DFT results

Formula & Space group & Theory & Result \\
\hline
Cu$_3$Mg$_2$SbO$_6$ & R$\bar{3}$c, rhombohedral & r2SCAN & modulus of the magnesium nuclear quadrupole coupling e²Qq/h 4.70 MHz; highest Mg NQR frequency 1.41 MHz; Sb-site V$_{zz}$ 4.83 ×10²¹ V/m²; electric field gradient asymmetry η at the antimony nucleus 0.00; modulus of the antimony nuclear quadrupole coupling e²Qq/h 63.4 MHz; highest Sb NQR frequency 19.0 MHz \\
BaCu$_3$O$_4$ & Cmmm, orthorhombic & r2SCAN & modulus of the oxygen nuclear quadrupole coupling e²Qq/h 4.79 MHz; highest O NQR frequency 1.30 MHz \\
BaHgCr$_2$O$_8$ & R$\bar{3}$, rhombohedral & r2SCAN & modulus of the chromium nuclear quadrupole coupling e²Qq/h 7.67 MHz; highest Cr NQR frequency 3.84 MHz \\
Sc$_2$Rh$_4$Pd$_2$B & I4/mmm, tetragonal & r2SCAN & modulus of the boron nuclear quadrupole coupling e²Qq/h 0.564 MHz; highest B NQR frequency 0.282 MHz \\